Simulation summary

When an isolated slab with 6 metal-atom layers built from bulk antipolar Pbca ZrO2 in the (001) orientation (5 adsorbed H2O per face per 53 Å² surface unit cell, indices based on a 10.1 × 5.3 × 5.1 Å unit cell) is calculated with one-shot HSE06 on r2SCAN+rVV10 orbitals and geometries (remark: not checked against measurements; some molecules are loosely bound and turn easily; sensitive to the arrangement of H; the k-mesh can miss a band edge), the depth of the bulk conduction band minimum below the higher of the two surface vacuum levels is 1.78 eV and the electron affinity χ of the lower-E_vac face, referenced to the bulk conduction band minimum is 0.74 eV. When a polar o-phase (Pca21) HfO2 (100) film with 5 layers of metal ions and vacuum on both sides (polar axis along c, clean surfaces) is calculated with one-shot HSE06 on r2SCAN+rVV10 orbitals and geometries (remark: not checked against measurements; the k-mesh can miss a band edge), the electron affinity (EA) based on the bulk conduction band edge, averaged over the top and bottom surfaces is 2.54 eV.